DFT results

With r2SCAN+rVV10, we obtain for BiSeTe₂Y₄ (space group #10) a mean Bader basin volume (Y) of 17.1 Å³, a mean Bader basin volume (Bi) of 42.0 Å³, a mean Bader basin volume (Te) of 41.1 Å³ and a mean Bader basin volume (Se) of 33.2 Å³. Calculations on Ga₂IrLi₂Nb₂Os (space group #115) with r2SCAN meta-GGA yield a mean Bader basin volume (Li) of 3.0 Å³, a mean Bader basin volume (Nb) of 15.0 Å³, a mean Bader basin volume (Os) of 24.1 Å³, a mean Bader basin volume (Ir) of 24.7 Å³ and a mean Bader basin volume (Ga) of 15.3 Å³. Calculations on CoCuLaY (space group #38) with r2SCAN meta-GGA yield a mean Bader basin volume (La) of 24.7 Å³, a mean Bader basin volume (Y) of 18.3 Å³, a mean Bader basin volume (Co) of 23.9 Å³ and a mean Bader basin volume (Cu) of 23.4 Å³. With r2SCAN meta-GGA, we obtain for AgAl₃Cu₄ (space group #51) a mean Bader basin volume (Cu) of 15.5 Å³, a mean Bader basin volume (Ag) of 17.4 Å³ and a mean Bader basin volume (Al) of 9.0 Å³. Calculations on Al₅CrFe₆ (space group #65) with r2SCAN meta-GGA yield a mean Bader basin volume (Cr) of 11.4 Å³, a mean Bader basin volume (Fe) of 16.8 Å³ and a mean Bader basin volume (Al) of 7.4 Å³. Calculations on K₃NpTe₆Y₂ (space group #12) with r2SCAN+rVV10 yield a mean Bader basin volume (K) of 22.3 Å³, a mean Bader basin volume (Y) of 16.7 Å³, a mean Bader basin volume (Np) of 23.9 Å³ and a mean Bader basin volume (Te) of 50.5 Å³. With r2SCAN+U, we obtain for KMo₃O₁₄P₂ (space group #11) a mean Bader basin volume (K) of 19.3 Å³, a mean Bader basin volume (Mo) of 9.7 Å³, a mean Bader basin volume (P) of 2.7 Å³ and a mean Bader basin volume (O) of 15.8 Å³. With r2SCAN meta-GGA, we obtain for PdPt₄W (space group #47) a mean Bader basin volume (W) of 12.7 Å³, a mean Bader basin volume (Pd) of 14.2 Å³ and a mean Bader basin volume (Pt) of 16.1 Å³. With r2SCAN meta-GGA, we obtain for HfMn₂Pt₈ (space group #12) a mean Bader basin volume (Hf) of 11.2 Å³, a mean Bader basin volume (Mn) of 10.2 Å³ and a mean Bader basin volume (Pt) of 17.4 Å³. Calculations on B₂BaLaO₆ (space group #15) with r2SCAN meta-GGA yield a mean Bader basin volume (Ba) of 24.4 Å³, a mean Bader basin volume (La) of 18.3 Å³, a mean Bader basin volume (B) of 1.6 Å³ and a mean Bader basin volume (O) of 16.7 Å³. With r2SCAN meta-GGA, we obtain for RaSr2MgSi2O8 (space group P-3m1) a mean Bader basin volume (Ra) of 25.5 Å³, a mean Bader basin volume (Sr) of 16.1 Å³, a mean Bader basin volume (Mg) of 4.5 Å³, a mean Bader basin volume (Si) of 2.8 Å³ and a mean Bader basin volume (O) of 14.9 Å³. With r2SCAN meta-GGA, we obtain for TlCdScF6 (space group Imma) a mean Bader basin volume (Tl) of 37.1 Å³, a mean Bader basin volume (Cd) of 14.5 Å³, a mean Bader basin volume (Sc) of 8.0 Å³ and a mean Bader basin volume (F) of 16.5 Å³. Calculations on CoMg₁₄O₁₆V (space group #47) with r2SCAN+U yield a mean Bader basin volume (Mg) of 4.5 Å³, a mean Bader basin volume (Co) of 8.8 Å³, a mean Bader basin volume (V) of 9.3 Å³ and a mean Bader basin volume (O) of 13.7 Å³. With r2SCAN+rVV10, we obtain for AsF₃Hg₂ (space group #2) a mean Bader basin volume (Hg) of 31.3 Å³, a mean Bader basin volume (As) of 15.6 Å³ and a mean Bader basin volume (F) of 14.9 Å³. Calculations on C₁₃H₁₁NO₄ (space group #2) with r2SCAN+rVV10 yield a mean Bader basin volume (C) of 9.2 Å³, a mean Bader basin volume (H) of 6.0 Å³, a mean Bader basin volume (O) of 15.9 Å³ and a mean Bader basin volume (N) of 16.5 Å³. With r2SCAN+U+rVV10, we obtain for BaCrF₈Sn₂ (space group #2) a mean Bader basin volume (Ba) of 22.0 Å³, a mean Bader basin volume (Cr) of 12.8 Å³, a mean Bader basin volume (Sn) of 20.6 Å³ and a mean Bader basin volume (F) of 13.4 Å³. Calculations on SrCa2Pt9 (space group R-3m) with r2SCAN meta-GGA yield a mean Bader basin volume (Sr) of 16.8 Å³, a mean Bader basin volume (Ca) of 12.7 Å³ and a mean Bader basin volume (Pt) of 20.1 Å³. Calculations on Nd7S6Cl9 (space group P2/c) with r2SCAN+rVV10 yield a mean Bader basin volume (Nd) of 18.8 Å³, a mean Bader basin volume (S) of 29.0 Å³ and a mean Bader basin volume (Cl) of 28.3 Å³. With r2SCAN+U, we obtain for Mn3Fe(PO4)4 (space group Cm) a mean Bader basin volume (Mn) of 8.5 Å³, a mean Bader basin volume (Fe) of 7.9 Å³, a mean Bader basin volume (P) of 2.7 Å³ and a mean Bader basin volume (O) of 14.4 Å³. Calculations on Na₂O₇Se₂ (space group #2) with r2SCAN meta-GGA yield a mean Bader basin volume (Na) of 8.7 Å³, a mean Bader basin volume (Se) of 8.6 Å³ and a mean Bader basin volume (O) of 17.1 Å³. Calculations on Ga₂Nb (space group #62) with r2SCAN meta-GGA yield a mean Bader basin volume (Nb) of 15.9 Å³ and a mean Bader basin volume (Ga) of 16.2 Å³. With r2SCAN+rVV10, we obtain for C₁₈H₁₂N₂O₄ (space group #2) a mean Bader basin volume (C) of 9.5 Å³, a mean Bader basin volume (H) of 6.3 Å³, a mean Bader basin volume (O) of 16.5 Å³ and a mean Bader basin volume (N) of 22.8 Å³. With r2SCAN meta-GGA, we obtain for OSe₂Y₂ (space group #72) a mean Bader basin volume (Y) of 14.4 Å³, a mean Bader basin volume (O) of 13.7 Å³ and a mean Bader basin volume (Se) of 32.0 Å³. With r2SCAN meta-GGA, we obtain for CaCd₂K₂O₄ (space group #12) a mean Bader basin volume (K) of 19.9 Å³, a mean Bader basin volume (Ca) of 12.1 Å³, a mean Bader basin volume (Cd) of 20.8 Å³ and a mean Bader basin volume (O) of 16.1 Å³. Calculations on SiTe₄Tl₂Zn (space group #121) with r2SCAN+rVV10 yield a mean Bader basin volume (Tl) of 28.4 Å³, a mean Bader basin volume (Zn) of 16.3 Å³, a mean Bader basin volume (Si) of 15.9 Å³ and a mean Bader basin volume (Te) of 38.2 Å³. With r2SCAN+rVV10, we obtain for C₁₈H₁₃FO₂ (space group #4) a mean Bader basin volume (C) of 10.4 Å³, a mean Bader basin volume (H) of 6.0 Å³, a mean Bader basin volume (O) of 16.2 Å³ and a mean Bader basin volume (F) of 16.8 Å³. With r2SCAN+rVV10, we obtain for C15H12N2O2 (space group P-1) a mean Bader basin volume (C) of 9.7 Å³, a mean Bader basin volume (H) of 6.4 Å³, a mean Bader basin volume (O) of 18.2 Å³ and a mean Bader basin volume (N) of 13.7 Å³. Calculations on SrRhPtGa2 (space group I-4m2) with r2SCAN meta-GGA yield a mean Bader basin volume (Sr) of 18.1 Å³, a mean Bader basin volume (Rh) of 20.7 Å³, a mean Bader basin volume (Pt) of 24.0 Å³ and a mean Bader basin volume (Ga) of 17.0 Å³. Calculations on Cl₆Cs₂CuNi (space group #139) with r2SCAN+U+rVV10 yield a mean Bader basin volume (Cs) of 32.8 Å³, a mean Bader basin volume (Cu) of 11.6 Å³, a mean Bader basin volume (Ni) of 10.7 Å³ and a mean Bader basin volume (Cl) of 26.5 Å³. With r2SCAN+rVV10, we obtain for As₂Cd (space group #14) a mean Bader basin volume (Cd) of 24.4 Å³ and a mean Bader basin volume (As) of 28.3 Å³. With r2SCAN meta-GGA, we obtain for CaCu₂GaGe (space group #44) a mean Bader basin volume (Ca) of 13.6 Å³, a mean Bader basin volume (Cu) of 16.7 Å³, a mean Bader basin volume (Ga) of 17.4 Å³ and a mean Bader basin volume (Ge) of 22.3 Å³. With r2SCAN+U, we obtain for MgMnTi(PO4)3 (space group Cc) a mean Bader basin volume (Mg) of 5.2 Å³, a mean Bader basin volume (Mn) of 7.6 Å³, a mean Bader basin volume (Ti) of 6.9 Å³, a mean Bader basin volume (P) of 2.8 Å³ and a mean Bader basin volume (O) of 15.5 Å³.